DFT results

## CaY2Ag (space group P4mm)
DFT (r2SCAN) results
real part of the dielectric function at 633 nm: -4.0
imaginary permittivity ε″ at 633 nm: 14

## ScFe6Ga6 (space group Immm)
DFT (r2SCAN) results
real part of the dielectric function at 633 nm: -1.0
imaginary permittivity ε″ at 633 nm: 21